Calculated properties

Compound	Symmetry	Case	Theory	Remark	Result
gallium aluminum phosphide (GaAl₆P₇)	I4̄m2	-	PBEsol	-	lowest zone-center optical phonon frequency (negative if imaginary) 70.28 cm-1; average electronic part of the relative permittivity 8.610; direction-averaged lattice contribution to the thermal conductivity at 300 K 41.66 W/m-K; lattice thermal conductivity perpendicular to the c axis at 300 K 49.96 W/m-K; Tr(κL)/3 at 300 K with zero isotopic mass variance 42.06 W/m-K; directionally averaged long-wavelength refractive index 2.934
ruthenium silicide (Ru₂Si)	Fm3̄m	at 4 gigapascals	CHGNet 0.3.0 (machine-learned potential)	-	lowest zone-center optical phonon frequency (negative if imaginary) 164.9 cm-1
Be2CuAlS4	I-42m	-	r2SCAN	-	lowest zone-center optical phonon frequency (negative if imaginary) 127.4 cm-1; average electronic part of the relative permittivity 5.500; directionally averaged long-wavelength refractive index 2.345; signed birefringence (nε − nω) 0.015
tantalum phosphide (Ta₃P₅)	Cmcm	(010) biaxial strain, ε∥ = +3%, ε⊥ = 0	PBEsol	doubtful: this method may have relaxed the cell to another structure than the given one	lowest zone-center optical phonon frequency (negative if imaginary) 39.19 cm-1
Mg2LaTaO6	P21/c	-	MACE-MPA-0+D3(BJ) (machine-learned potential)	-	lowest zone-center optical phonon frequency (negative if imaginary) -58.45 cm-1
Zr4RuAlN2	P-6m2	-	PBEsol	-	lowest zone-center optical phonon frequency (negative if imaginary) 63.76 cm-1; ρph(300 K) in the ab plane 44.61 μΩ-cm; ρc (phonon-limited, 300 K) 86.51 μΩ-cm; total EPC strength λ 0.543; electron MFP at 300 K 3.942 nm
A15 Cr3Pt	Pm-3n	at 1.5 GPa	PET-MAD-S 1.6 (machine-learned potential)	-	lowest zone-center optical phonon frequency (negative if imaginary) 36.09 cm-1
α-HgS	-	+0.75% [0001]/[11̄00] shear strain	LDA	-	lowest zone-center optical phonon frequency (negative if imaginary) 41.37 cm-1
silver tantalum oxide (AgTaO₃)	C2/m	-	r2SCAN+D3(BJ)-ATM	-	lowest zone-center optical phonon frequency (negative if imaginary) 34.21 cm-1; average electronic part of the relative permittivity 4.748; directionally averaged long-wavelength refractive index 2.179
hafnium gallium carbide (Hf₂GaC)	R3m	-	PBEsol	-	lowest zone-center optical phonon frequency (negative if imaginary) 101.2 cm-1
barium magnesium aluminum arsenide (Ba₂MgAl₂As₄)	C2/m	-	PET-OMAD-S (machine-learned potential)	-	lowest zone-center optical phonon frequency (negative if imaginary) 55.57 cm-1; direction-averaged lattice contribution to the thermal conductivity at 300 K 1.672 W/m-K; Tr(κL)/3 at 300 K with zero isotopic mass variance 1.676 W/m-K
V7Cr	I4/mmm	-	PET-MAD-S 1.6 (machine-learned potential)	-	lowest zone-center optical phonon frequency (negative if imaginary) 153.1 cm-1